Relaxed structures from a DFT study of Mg on Si's site at the Si core of the 90° Shockley partial in SiC (F-43m)

They can include metastable forms and reference structures, such as a clean host or a free molecule. Learned potentials proposed many of the starting structures, and made any amorphous part.

The defect in the dipole's cell (C288MgSi287, charge -1, net moment 1 μB), relaxed in r2SCAN:
576
Lattice="15.0888 -15.1411 0.0158 16.9147 15.1411 -0.0209 0 0 12.3218" pbc="T T T"
Si 17.446 -12.279 0.011
C 12.055 -10.418 0.011
Si 13.836 -9.778 0.01
C 8.45 -7.873 0.018
C 13.828 -7.886 0.007
Si 15.611 -7.253 0.006
C 15.654 -5.364 0.006
C 20.931 -5.381 0.006
Si 22.702 -4.788 0.023
Si 6.623 -4.656 0.012
Si 17.438 -4.732 0.003
C 22.756 -2.901 0.024
C 27.842 -2.92 0.008
C 6.313 -2.792 0.012
C 12.226 -2.831 0.001
C 17.55 -2.844 0.001
Si 2.858 -2.188 0.012
Si 14.042 -2.206 0.003
C 2.596 -0.299 0.031
C 14.3 -0.318 0.004
Si 0.798 0.324 0.004
Si 5.983 0.421 0.013
C 16.279 2.211 -0.002
C 27.265 2.158 0.006
Si 18.079 2.844 -0.005
Si 29.041 2.83 -0.006
Si 12.813 2.881 0
C 18.155 4.736 0.001
C 23.551 4.689 0.029
C 12.862 4.753 0.005
Si 25.355 5.342 0.005
Si 14.625 5.37 0.003
Si 19.952 5.361 0.005
C 9.338 7.236 -0.003
C 14.633 7.25 0.006
C 19.969 7.26 0.003
Si 11.102 7.845 0.02
Si 16.398 7.886 0
Si 21.763 7.901 0.008
C 11.081 9.71 0.047
C 16.359 9.773 -0.004
C 21.732 9.806 -0.002
Si 12.826 10.351 0.006
Si 18.124 10.412 -0.006
C 18.016 12.3 -0.014
Si 14.466 12.906 -0.017
Si 10.896 0.46 0.127
Si 23.544 2.763 0.066
Si 24.524 -2.325 0.171
C 25.056 -0.5 0.607
Si 8.769 0.475 1.16
C 26.589 -0.495 1.317
C 13.047 -12.937 1.547
C 14.737 -10.407 1.549
C 20.021 -10.352 1.535
Si 16.503 -9.769 1.548
C 11.138 -7.893 1.549
C 16.494 -7.883 1.546
C 21.775 -7.882 1.538
Si 12.935 -7.255 1.549
Si 18.262 -7.247 1.545
C 18.298 -5.367 1.544
C 7.571 -5.275 1.548
Si 20.071 -4.752 1.546
Si 9.424 -4.655 1.535
Si 14.781 -4.73 1.548
C 20.157 -2.868 1.54
C 14.898 -2.838 1.55
Si 16.705 -2.205 1.54
C 22.175 -0.38 1.49
C 16.943 -0.317 1.526
Si 18.764 0.312 1.499
Si 30.166 0.311 1.512
C 3.243 2.239 1.536
C 13.645 2.213 1.541
C 18.962 2.202 1.529
C 8.437 2.311 1.47
Si 15.422 2.845 1.54
Si 20.796 2.81 1.534
Si 4.962 2.923 1.522
Si 10.191 2.929 1.524
C 15.494 4.734 1.542
C 20.849 4.715 1.543
C 26.245 4.669 1.539
C 10.215 4.784 1.537
Si 6.692 5.401 1.508
Si 11.984 5.37 1.544
Si 17.274 5.368 1.541
C 17.29 7.259 1.541
C 22.674 7.264 1.55
Si 13.745 7.867 1.547
Si 19.072 7.896 1.541
C 13.711 9.745 1.549
C 19.037 9.79 1.537
Si 15.459 10.393 1.537
Si 20.819 10.445 1.538
C 15.363 12.279 1.525
Si 17.1 12.931 1.526
C 16.876 14.822 1.52
Si 14.808 -12.295 1.551
Si 11.134 -9.803 1.552
Si 23.546 -7.298 1.55
Si 7.556 -7.21 1.558
C 12.981 -5.358 1.551
C 23.544 -5.448 1.559
Si 25.292 -4.842 1.625
C 3.784 -2.802 1.573
C 9.578 -2.818 1.602
Si 21.929 -2.271 1.554
Si 26.964 -2.331 1.555
Si 11.36 -2.195 1.555
Si 5.571 -2.118 1.577
C 11.751 -0.314 1.589
C 5.294 -0.232 1.615
Si 13.493 0.317 1.558
Si 3.456 0.353 1.569
Si 26.268 2.732 1.552
Si 22.658 5.34 1.568
C 11.986 7.236 1.556
C 25.264 -2.998 1.715
C 24.383 2.11 1.657
Si 23.921 0.235 1.869
C 9.093 -0.282 2.897
Si 8.665 -2.13 3.018
C 29.271 -0.338 3.011
Si 21.343 0.271 3.019
Si 27.398 0.265 2.964
Si 7.572 2.945 3.015
C 7.575 4.801 3.043
C 15.705 -12.925 3.091
Si 17.454 -12.282 3.095
C 12.051 -10.426 3.09
C 17.39 -10.399 3.089
Si 13.834 -9.783 3.088
Si 19.144 -9.753 3.084
C 8.448 -7.88 3.097
C 13.829 -7.891 3.087
C 19.131 -7.883 3.084
Si 15.611 -7.256 3.086
Si 20.896 -7.274 3.08
Si 10.252 -7.241 3.095
C 15.656 -5.368 3.085
C 20.907 -5.416 3.085
C 10.285 -5.342 3.095
Si 22.672 -4.847 3.092
Si 12.1 -4.712 3.097
Si 17.438 -4.733 3.084
Si 6.662 -4.619 3.088
C 22.68 -3.02 3.089
C 27.844 -2.906 3.103
C 12.223 -2.814 3.118
C 17.547 -2.846 3.081
C 6.648 -2.659 3.083
Si 2.847 -2.193 3.098
Si 14.047 -2.2 3.1
Si 19.333 -2.222 3.077
C 2.604 -0.302 3.093
C 14.303 -0.312 3.111
C 19.552 -0.333 3.056
Si 0.81 0.324 3.074
Si 10.863 0.336 3.087
Si 16.106 0.321 3.085
C 11.012 2.231 3.061
C 16.286 2.211 3.078
C 21.659 2.16 3.097
C 27.24 2.163 3.065
C 5.811 2.362 3.067
Si 12.786 2.847 3.076
Si 18.086 2.842 3.073
Si 29.03 2.818 3.061
C 12.844 4.73 3.083
C 18.16 4.737 3.079
C 23.547 4.686 3.129
Si 25.354 5.335 3.087
Si 9.339 5.392 3.073
Si 14.616 5.359 3.082
Si 19.958 5.363 3.083
C 9.338 7.247 3.082
C 14.627 7.241 3.085
C 19.979 7.269 3.08
Si 11.106 7.841 3.102
Si 16.395 7.881 3.081
Si 21.776 7.916 3.085
C 11.09 9.695 3.129
C 16.356 9.769 3.078
C 21.765 9.838 3.075
Si 12.825 10.354 3.095
Si 18.121 10.408 3.075
C 18.008 12.296 3.071
Si 14.46 12.915 3.057
Si 5.999 0.51 3.21
Si 23.533 2.763 3.185
Si 24.359 -2.349 3.267
C 23.847 -0.513 3.731
Si 8.1 0.501 4.245
C 22.308 -0.501 4.404
C 26.73 -0.382 4.548
C 8.431 2.316 4.548
C 13.033 -12.942 4.623
Si 14.802 -12.301 4.628
C 14.733 -10.412 4.629
C 20.024 -10.359 4.631
Si 11.154 -9.787 4.633
Si 16.501 -9.773 4.628
C 11.151 -7.889 4.631
C 16.492 -7.888 4.626
C 21.777 -7.881 4.621
Si 12.943 -7.255 4.628
Si 18.26 -7.252 4.623
Si 23.547 -7.288 4.637
Si 7.55 -7.222 4.636
C 12.991 -5.362 4.628
C 18.294 -5.374 4.624
C 23.546 -5.432 4.645
C 7.556 -5.294 4.632
Si 20.066 -4.766 4.623
Si 9.383 -4.666 4.626
Si 14.789 -4.732 4.627
C 20.144 -2.892 4.62
C 3.803 -2.825 4.625
C 14.914 -2.844 4.63
C 9.416 -2.736 4.643
Si 21.912 -2.328 4.611
Si 26.957 -2.274 4.632
Si 16.713 -2.206 4.624
Si 5.582 -2.142 4.624
C 16.946 -0.318 4.621
Si 3.41 0.338 4.646
Si 13.437 0.333 4.646
Si 18.745 0.316 4.603
Si 30.145 0.307 4.571
C 3.246 2.233 4.622
C 13.636 2.218 4.621
C 18.95 2.207 4.617
Si 15.421 2.844 4.617
Si 20.776 2.823 4.621
Si 26.337 2.81 4.638
Si 4.972 2.913 4.621
Si 10.189 2.892 4.597
C 15.492 4.733 4.622
C 20.841 4.724 4.628
C 26.28 4.712 4.623
C 10.212 4.761 4.609
Si 22.649 5.348 4.649
Si 6.695 5.399 4.594
Si 11.981 5.363 4.626
Si 17.274 5.365 4.62
C 11.985 7.231 4.638
C 17.289 7.256 4.62
C 22.667 7.266 4.631
Si 13.746 7.863 4.627
Si 19.071 7.89 4.62
C 13.714 9.738 4.628
C 19.036 9.783 4.614
Si 15.459 10.394 4.617
Si 20.818 10.429 4.614
C 15.361 12.284 4.604
Si 17.1 12.931 4.606
C 16.876 14.823 4.586
Si 25.301 -4.83 4.684
C 25.277 -2.977 4.74
Si 11.315 -2.165 4.653
C 5.155 -0.277 4.679
C 11.58 -0.274 4.694
C 24.555 2.143 4.742
Si 24.987 0.26 4.954
C 7.819 -0.285 5.96
Si 21.516 0.262 6.049
Si 8.335 -2.143 6.097
C 19.641 -0.336 6.102
C 29.353 -0.342 6.126
Si 27.562 0.263 6.082
C 21.691 2.161 6.138
C 5.867 2.259 6.144
Si 7.584 2.929 6.101
C 7.575 4.787 6.128
Si 9.342 5.381 6.148
C 18.025 12.3 6.147
Si 14.463 12.906 6.144
C 15.702 -12.927 6.17
Si 17.452 -12.283 6.172
C 12.057 -10.425 6.172
C 17.391 -10.396 6.168
Si 13.837 -9.782 6.171
Si 19.144 -9.74 6.162
C 8.447 -7.877 6.179
C 13.832 -7.891 6.168
C 19.137 -7.866 6.163
Si 15.613 -7.256 6.167
Si 20.907 -7.255 6.162
Si 10.251 -7.243 6.166
C 15.66 -5.367 6.166
C 20.931 -5.381 6.167
C 10.286 -5.335 6.153
Si 22.702 -4.788 6.183
Si 6.609 -4.687 6.174
Si 12.105 -4.721 6.163
Si 17.442 -4.732 6.164
C 22.756 -2.902 6.185
C 27.84 -2.92 6.169
C 6.527 -2.799 6.168
C 12.218 -2.83 6.162
C 17.558 -2.844 6.161
Si 2.873 -2.193 6.173
Si 14.051 -2.203 6.163
Si 19.348 -2.22 6.153
C 2.604 -0.306 6.191
C 14.3 -0.316 6.164
Si 0.802 0.321 6.164
Si 16.096 0.321 6.152
Si 6.045 0.361 6.175
C 16.279 2.211 6.159
C 27.264 2.157 6.167
C 11.068 2.34 6.154
Si 18.08 2.844 6.156
Si 23.544 2.762 6.227
Si 29.041 2.826 6.155
Si 12.821 2.891 6.161
C 18.154 4.735 6.162
C 23.55 4.687 6.19
C 12.865 4.76 6.166
Si 25.354 5.338 6.166
Si 14.627 5.374 6.164
Si 19.951 5.359 6.166
C 9.339 7.238 6.158
C 14.635 7.253 6.167
C 19.968 7.257 6.164
Si 11.103 7.846 6.181
Si 16.4 7.887 6.161
Si 21.759 7.896 6.169
C 11.08 9.71 6.208
C 16.361 9.774 6.157
C 21.733 9.796 6.158
Si 12.825 10.351 6.167
Si 18.127 10.411 6.155
Si 24.524 -2.325 6.332
Si 10.913 0.49 6.299
C 25.055 -0.501 6.768
Si 8.81 0.496 7.33
C 26.588 -0.495 7.478
C 9.421 -2.731 7.591
C 8.443 2.314 7.626
C 13.047 -12.939 7.707
Si 14.808 -12.296 7.71
C 14.737 -10.409 7.709
C 20.025 -10.362 7.689
Si 11.136 -9.809 7.711
Si 16.504 -9.77 7.707
C 11.141 -7.902 7.703
C 16.495 -7.885 7.706
C 21.776 -7.883 7.699
Si 12.938 -7.26 7.707
Si 23.546 -7.298 7.711
Si 7.551 -7.22 7.723
Si 18.263 -7.248 7.704
C 12.986 -5.363 7.703
C 18.299 -5.367 7.705
C 23.544 -5.448 7.72
C 7.557 -5.289 7.712
Si 20.072 -4.752 7.707
Si 9.385 -4.661 7.671
Si 14.786 -4.732 7.704
C 20.158 -2.868 7.702
C 3.82 -2.807 7.717
C 14.91 -2.84 7.701
Si 21.93 -2.271 7.715
Si 26.963 -2.331 7.716
Si 11.359 -2.162 7.688
Si 16.713 -2.205 7.697
Si 5.617 -2.141 7.736
C 22.175 -0.38 7.651
C 16.945 -0.317 7.686
Si 3.469 0.346 7.72
Si 13.502 0.322 7.721
Si 18.765 0.313 7.659
Si 30.166 0.31 7.671
C 3.252 2.233 7.692
C 13.647 2.216 7.702
C 18.963 2.202 7.689
Si 26.267 2.731 7.714
Si 15.424 2.847 7.702
Si 20.796 2.809 7.695
Si 4.974 2.909 7.675
Si 10.196 2.938 7.687
C 15.495 4.735 7.704
C 20.848 4.714 7.704
C 26.244 4.668 7.701
C 10.217 4.79 7.7
Si 22.656 5.337 7.729
Si 6.693 5.4 7.668
Si 11.986 5.374 7.706
Si 17.275 5.369 7.702
C 11.987 7.239 7.718
C 17.291 7.26 7.703
C 22.67 7.26 7.712
Si 13.746 7.869 7.709
Si 19.072 7.895 7.703
C 13.711 9.746 7.71
C 19.04 9.79 7.698
Si 15.46 10.394 7.698
Si 20.824 10.438 7.699
C 15.362 12.279 7.684
Si 17.1 12.93 7.682
C 16.875 14.821 7.677
Si 25.292 -4.842 7.786
C 5.32 -0.253 7.767
C 11.759 -0.303 7.75
C 24.383 2.11 7.818
C 25.263 -2.998 7.876
Si 23.921 0.235 8.031
C 9.09 -0.276 9.058
Si 27.398 0.265 9.125
C 15.705 -12.925 9.248
Si 17.454 -12.282 9.25
C 12.052 -10.426 9.25
C 17.39 -10.399 9.246
Si 13.834 -9.784 9.248
Si 19.144 -9.754 9.239
C 13.83 -7.891 9.247
C 19.131 -7.883 9.242
Si 15.611 -7.256 9.246
Si 20.896 -7.274 9.241
Si 10.251 -7.239 9.237
C 15.657 -5.367 9.245
C 20.907 -5.416 9.246
C 10.284 -5.339 9.214
Si 12.101 -4.711 9.239
Si 17.438 -4.733 9.244
C 12.23 -2.815 9.234
C 17.548 -2.846 9.241
Si 2.848 -2.193 9.243
Si 14.051 -2.2 9.24
Si 19.333 -2.222 9.239
Si 8.665 -2.125 9.195
C 2.603 -0.302 9.241
C 19.552 -0.333 9.218
C 29.271 -0.338 9.172
Si 0.809 0.324 9.228
Si 16.108 0.322 9.246
Si 21.343 0.271 9.18
C 11.013 2.232 9.221
C 16.287 2.211 9.239
C 27.24 2.163 9.226
C 5.807 2.364 9.228
Si 12.786 2.847 9.238
Si 18.087 2.842 9.235
Si 29.03 2.818 9.222
Si 7.569 2.943 9.173
C 12.845 4.73 9.245
C 18.16 4.737 9.24
C 7.575 4.8 9.203
Si 25.354 5.336 9.249
Si 9.339 5.392 9.236
Si 14.616 5.359 9.244
Si 19.958 5.364 9.244
C 9.337 7.247 9.244
C 14.628 7.241 9.246
C 19.979 7.269 9.242
Si 16.395 7.881 9.242
Si 21.776 7.917 9.248
C 16.356 9.769 9.238
C 21.765 9.839 9.239
Si 18.121 10.409 9.235
C 18.009 12.297 9.221
Si 14.46 12.915 9.217
C 8.448 -7.879 9.258
Si 22.672 -4.847 9.254
Si 6.662 -4.617 9.262
C 22.68 -3.02 9.251
C 27.845 -2.906 9.264
C 6.648 -2.659 9.265
C 14.308 -0.312 9.269
Si 10.863 0.336 9.256
C 21.659 2.16 9.258
Si 23.533 2.763 9.347
C 23.547 4.687 9.291
Si 11.106 7.841 9.263
C 11.09 9.695 9.291
Si 12.825 10.354 9.256
Si 24.359 -2.349 9.429
Si 5.989 0.51 9.364
C 23.847 -0.513 9.893
Si 8.066 0.497 10.401
C 9.566 -2.81 10.633
C 22.308 -0.501 10.566
C 26.731 -0.382 10.71
Si 30.146 0.308 10.731
C 8.426 2.318 10.705
C 16.878 14.825 10.743
C 13.033 -12.941 10.783
Si 14.802 -12.3 10.788
C 14.733 -10.411 10.79
C 20.019 -10.35 10.787
Si 11.152 -9.78 10.791
Si 16.501 -9.772 10.787
C 11.148 -7.88 10.783
C 16.491 -7.887 10.787
C 21.777 -7.881 10.782
Si 18.259 -7.252 10.783
Si 23.546 -7.288 10.799
Si 7.555 -7.21 10.801
Si 12.941 -7.25 10.785
C 12.987 -5.358 10.781
C 18.293 -5.374 10.785
C 23.546 -5.432 10.806
C 7.57 -5.277 10.795
Si 20.064 -4.766 10.784
Si 25.301 -4.83 10.845
Si 14.784 -4.73 10.784
Si 9.417 -4.648 10.763
C 20.142 -2.892 10.782
C 3.77 -2.818 10.771
C 14.905 -2.842 10.784
Si 21.911 -2.328 10.773
Si 26.958 -2.274 10.794
Si 11.326 -2.193 10.782
Si 16.708 -2.205 10.782
Si 5.542 -2.117 10.785
C 5.126 -0.257 10.83
C 11.59 -0.288 10.846
C 16.946 -0.318 10.782
Si 3.391 0.347 10.8
Si 13.436 0.327 10.806
Si 18.745 0.316 10.764
C 3.235 2.239 10.779
C 13.635 2.214 10.781
C 18.951 2.207 10.778
Si 15.42 2.842 10.779
Si 20.777 2.825 10.783
Si 26.337 2.811 10.799
Si 4.958 2.927 10.776
Si 10.184 2.887 10.759
C 15.492 4.732 10.783
C 20.842 4.726 10.789
C 26.28 4.714 10.784
C 10.211 4.758 10.771
Si 6.694 5.398 10.755
Si 11.979 5.361 10.788
Si 17.274 5.365 10.781
Si 22.651 5.352 10.811
C 11.985 7.229 10.8
C 17.289 7.256 10.782
C 22.671 7.271 10.793
Si 13.745 7.862 10.788
Si 19.071 7.891 10.782
C 13.713 9.737 10.789
C 19.034 9.784 10.775
Si 15.459 10.394 10.777
Si 20.815 10.437 10.774
C 15.362 12.284 10.763
Si 17.101 12.932 10.762
C 25.278 -2.977 10.901
C 24.556 2.144 10.903
Si 24.988 0.261 11.116
C 7.699 -0.152 12.117
Si 21.516 0.262 12.21
Si 27.564 0.264 12.243
C 15.698 -12.925 12.332
C 17.389 -10.393 12.329
Si 19.142 -9.736 12.324
C 19.136 -7.864 12.325
Si 20.906 -7.254 12.323
Si 10.253 -7.234 12.326
C 10.295 -5.338 12.313
Si 12.105 -4.717 12.324
Mg 8.433 -2.159 12.264
Si 19.343 -2.22 12.314
C 19.639 -0.336 12.264
C 29.355 -0.341 12.288
Si 16.093 0.32 12.314
C 21.691 2.162 12.299
C 5.831 2.302 12.308
C 11.059 2.319 12.314
Si 7.573 2.922 12.264
C 7.572 4.785 12.289
Si 9.339 5.378 12.309
